First-principles data

| Crystal | Space group | Theory | Nearest-neighbour bond length d(O–H) [Å] | Nearest-neighbour bond length d(C–H) [Å] | Nearest-neighbour bond length d(C–N) [Å] | Nearest-neighbour bond length d(C–Se) [Å] | Nearest-neighbour bond length d(Mn–N) [Å] |
|---|---|---|---|---|---|---|---|
| C10H12MnN6O2Se2 | P21/c | r2SCAN+rVV10 | 0.98 | 1.08 | 1.17 | 1.78 | 2.15 |